Calculated properties

We ran r2SCAN ΔSCF on r2SCAN+rVV10 geometries on a C atom (in a molecule with no bond to the surface; bonded to H, N and C; one of 2 alike) of intact adsorbed pyridine on low-cristobalite SiO2 (101) facet carrying trimethylsilyloxy groups at 2.4/nm² and OH at 2.4/nm² (coverage 0.61 per nm²) (remark: its lab check passed, but had no case like this; one of several forms of this termination) and found that its BE(C 1s) relative to E_vac of the surface prior to adsorption (single-line experimental calibration) is 290.91 eV.
When a C atom (bonded to N and 2 C) of intact adsorbed aniline on clean Ru(0001) (coverage 0.99 per nm²) is calculated with RPBE ΔSCF on r2SCAN+rVV10 geometries (remark: its lab check passed, but had no case like this), the C 1s binding energy (referenced to the Fermi level, calibrated to one measured line) is 285.83 eV.